Simulation summary

magnesium tin zinc oxide (MgSnZn2O4) (space group Cm), neutral Zn-on-Sn antisite (ZnSn), 32-atom cell, from the pure elements by HSE06 hybrid DFT (remark: doubtful: it includes the strain energy of another functional's geometry) → formation enthalpy -1.75 eV
In3Al3P5As (space group Pmm2), neutral missing P atom (VP) (site 3 of 5), 24-atom cell, from the pure elements by rMS-RPBEl → formation enthalpy 4.17 eV
Ca-Pt-Al compound Ca2PtAl3 (space group R-3m), neutral interstitial C atom (C_{i}), 24-atom cell, from the pure elements by DFT (PBEsol) → formation enthalpy 2.26 eV
Ta-Nb-Co-Al compound TaNbCo8Al2 (space group P3m1), neutral missing Al atom (VAl) (next to 3 Al, 12 Co and 1 Ta), 36-atom cell, from the pure elements by DFT (PBEsol) → formation enthalpy 2.81 eV
Nb-W-Mn compound Nb14WMn (space group P4/mmm), neutral Mn-on-Nb antisite (MnNb) (site 4 of 5), 32-atom cell, from the pure elements by r2SCAN meta-GGA → formation enthalpy 0.50 eV
strontium zinc bismuth antimonide (SrZnBiSb) (space group C2/m), neutral missing Zn atom (VZn), 32-atom cell, from the pure elements by r2SCAN+SOC (remark: doubtful: it includes the strain energy of another functional's geometry) → formation enthalpy -0.05 eV
Ru3Co3Ge2Si4 (space group Amm2), neutral Co-on-Ge antisite (CoGe), 36-atom cell, from the pure elements by HSE06 hybrid DFT (remark: doubtful: it includes the strain energy of another functional's geometry) → formation enthalpy -0.03 eV
scandium manganese sulfide (Sc2MnS4) (space group Fd-3m), neutral missing Sc atom (VSc), 28-atom cell, from the pure elements by PET-OMat-S (machine-learned potential) (remark: not the ground state) → formation enthalpy 7.28 eV
titanium platinum carbide (Ti3PtC2) (space group P6_3/mmc), neutral interstitial C (C_{i}), 48-atom cell, from the pure elements by r2SCAN+SOC → formation enthalpy 0.56 eV
La-Pd-Ga-Al compound La2Pd4GaAl3 (space group C222), neutral missing Al atom (VAl) (4-fold site), 30-atom cell, from the pure elements by DFT (PBEsol) → formation enthalpy 1.87 eV
AlB4N5 (space group Imm2), neutral Al-on-B antisite (AlB) (site 2 of 2), 50-atom cell, from the pure elements by mBEEF (remark: doubtful: it includes the strain energy of another functional's geometry) → formation enthalpy 1.06 eV
Cr-Pt compound CrPt4 (space group C2/m), neutral missing Pt atom (VPt) (site 2 of 2), 30-atom cell, Cr-rich by DFT (PBEsol) → formation enthalpy 1.22 eV
In2TeS4 (space group I4/m), neutral missing Te atom (VTe), 28-atom cell, from the pure elements by DFT-LDA (remark: doubtful: it includes the strain energy of another functional's geometry) → formation enthalpy 2.55 eV
Ba2TiRuO6 (space group P4/mmm), neutral O vacancy (next to 1 Ru and 1 Ti), 40-atom cell, from the pure elements by HSE06 hybrid DFT (remark: doubtful: it includes the strain energy of another functional's geometry) → formation enthalpy 3.26 eV
calcium indium tin oxide (CaIn2SnO6) (space group R3), neutral missing In atom (VIn) (site 1 of 2), 30-atom cell, from the pure elements by DFT-LDA (remark: doubtful: it includes the strain energy of another functional's geometry) → formation enthalpy 9.16 eV
scandium aluminum nitride (ScAl5N6) (space group P31m), neutral missing Al atom (VAl) (site 2 of 2), 36-atom cell, from the pure elements by MACE-MPA-0+D3(BJ) (machine-learned potential) → formation enthalpy 7.86 eV